First-principles data

According to HSE06, a vacancy on the Hf sublattice (VHf) in monoclinic hafnium(IV) oxide (P2₁/c, monoclinic) (total spin moment of 1 μB in the +1 charge state and 0 μB in the 0 charge state) (remark: the same atoms are lower as another defect; such energies were too low in their lab check) has a vertical optical emission energy, conduction band to defect, charge +1 before capture of 3.44 eV.